Calculated properties

Calculations on the reaction Si-CH3 + H2 → Si-H + CH4 of one molecule with one Si-CH3 bond in organosilicate glass (SiCOH) with one methyl group to three Si (modelled as Si30C10O55H30) (at one 1.83 Å bond picked for a low product, with the attacked Si bonded to 3 O and 1 C, and the leaving C to 3 H and 1 Si at angles of 110°, 111° and 112° to the bond, in the product) with r²SCAN+rVV10 (remark: the glass is a bond-switching model) yield a distance from the attacked Si to the molecule's attacking H of 1.46 Å. Calculations on the reaction Si-H + H2 → Si-H + H2 of one molecule with one Si-H bond in a-Si:H (10% H, H₁₂Si₁₀₈ cell) (at one 1.5 Å bond picked as typical, with the attacked Si bonded to H at 1.50, Si at 2.38, Si at 2.39 and Si at 2.41 Å, and the leaving H to 1 Si, in the product) with r²SCAN+rVV10 (remark: a learned potential made the glass) yield a distance from the attacked Si to the molecule's attacking H of 1.50 Å.